DFT results

Calculations on the (1 3 1) surface plane of Co3Ni2Pd in C2/m with DFT (r2SCAN) yield a γ_surf of 1.98 J m⁻².